First-principles data

Formula & Symmetry & Case & Theory & Remark & Result \\
\hline
BaCu₂O₃(0 0 1) surface & Cmmm, no. 65 & terminated by half a plane of Ba, with Cu₂O₃ beneath & DFT-r2SCAN & - & energy of filled surface states above the top of the valence band 0.12 eV; direction-averaged surface stress (tensile positive) 0.2 N/m \\
SrBi₂O₆(10-12) surface & P6₃/mcm, no. 193 & O-terminated, with O and Bi beneath & DFT-r2SCAN & - & energy of filled surface states above the top of the valence band 0.35 eV; direction-averaged surface stress (tensile positive) 0.6 N/m \\
α-barium diphosphate(1 0 1) surface & - & Ba-terminated, with BaO₂ and PO₃ beneath & DFT-r2SCAN & - & energy of filled surface states above the top of the valence band 0.67 eV; direction-averaged surface stress (tensile positive) -0.7 N/m \\
Ca₂TiO₄(1 1 0) surface & Pnma, no. 62 & terminated by 2 O, with TiO beneath & DFT-r2SCAN & - & energy of filled surface states above the top of the valence band 1.54 eV; energy of the lowest unoccupied surface state below the CBM 0.73 eV; direction-averaged surface stress (tensile positive) -0.1 N/m \\
Ba₆Hf₅S₁₆(1 0 0) surface & I4/mmm, no. 139 & Ba₆Hf₅S₁₆-terminated, with Ba₆Hf₅S₁₆ beneath & r2SCAN+rVV10 & - & energy of filled surface states above the top of the valence band 0.73 eV; direction-averaged surface stress (tensile positive) 1.0 N/m \\
SrSnSiO₅(1 3 0) surface & C2/c, no. 15 & terminated by 2 O, with O beneath & DFT-r2SCAN & - & energy of filled surface states above the top of the valence band 1.28 eV; energy of the lowest unoccupied surface state below the CBM 1.18 eV; direction-averaged surface stress (tensile positive) 1.4 N/m \\
La₅Si₃N₉(1 1 1) surface & Cmce, no. 64 & N-terminated, with N (out of SiN), Si, half a plane of N, Si (out of SiN), LaN, N, N and La beneath & DFT-r2SCAN & - & energy of filled surface states above the top of the valence band 0.47 eV; energy of the lowest unoccupied surface state below the CBM 0.57 eV; direction-averaged surface stress (tensile positive) 0.0 N/m \\
neodymium orthoborate(1 0 1) surface & Pnma, no. 62 & terminated by 2 O, with Nd beneath & DFT-r2SCAN & 4f levels left out & energy of filled surface states above the top of the valence band 0.29 eV; energy of the lowest unoccupied surface state below the CBM 0.27 eV; direction-averaged surface stress (tensile positive) 0.2 N/m \\
C₁₁H₁₁NO₅Zn(-1 1 1) surface & P-1, no. 2 & terminated by 3 H, with OH₃ beneath & r2SCAN+rVV10 & - & energy of filled surface states above the top of the valence band 0.27 eV; direction-averaged surface stress (tensile positive) 0.3 N/m \\
Bi2MnSe4 & C2/m & (31-2) surface, ending in Se over Bi & r2SCAN+rVV10 & - & energy of filled surface states above the top of the valence band 0.12 eV; direction-averaged surface stress (tensile positive) 0.3 N/m \\
Mg3WO6 & R-3 & (11-20) surface, ending in half a plane of Mg over O & DFT-r2SCAN & - & energy of filled surface states above the top of the valence band 0.12 eV; energy of the lowest unoccupied surface state below the CBM 0.27 eV; direction-averaged surface stress (tensile positive) -0.4 N/m \\
TaVO₅(1 0 0) surface & P4/n, no. 85 & O-terminated, with O and TaVO beneath & DFT-r2SCAN & - & energy of filled surface states above the top of the valence band 0.47 eV; direction-averaged surface stress (tensile positive) 0.9 N/m \\
rhombohedral cobalt hexafluorozirconate(10-14) surface & - & terminated by half a plane of F, with half a plane of F and CoZrF₂ beneath & r2SCAN+U & - & energy of filled surface states above the top of the valence band 0.27 eV; energy of the lowest unoccupied surface state below the CBM 0.58 eV; direction-averaged surface stress (tensile positive) 0.4 N/m \\
La₃BiSe₆(1 1 0) surface & Cmc2₁, no. 36 & Se-terminated, with La beneath & r2SCAN+rVV10 & - & energy of filled surface states above the top of the valence band 0.16 eV; direction-averaged surface stress (tensile positive) 0.1 N/m \\
cubic rubidium nickel fluoride(1 1 0) surface & Pm-3m, no. 221 & terminated by half a plane of F, with RbNiF beneath & r2SCAN+U & - & energy of filled surface states above the top of the valence band 0.60 eV; energy of the lowest unoccupied surface state below the CBM 0.17 eV; direction-averaged surface stress (tensile positive) 0.0 N/m \\
Ag₃F₈(0 1 0) surface & P2₁/c, no. 14 & F-terminated, with Ag and F beneath & DFT-r2SCAN & - & energy of filled surface states above the top of the valence band 0.12 eV; direction-averaged surface stress (tensile positive) -0.3 N/m \\